First-principles data

optB88-vdW predicts that As_{Pd} in B20 AlPd (1 in 16) has a near-Fermi-level density of states (DOS, window half-width ≈ 0.4 eV) of 0.224 states/eV per atom.
PBEsol predicts that neutral V_{Ni} in Zn₂Ni₆C [#225] (36-atom cell, from the pure elements) has a formation energy E_f of 1.79 eV.